Simulation summary

- CHCC(C)CHCHC adsorbed on Ir(211): rev-vdW-DF2 nearest-neighbour C_ads–Ir_surf distance 2.01 Å, r_max(C–C), adsorbate-internal bonds 1.45 Å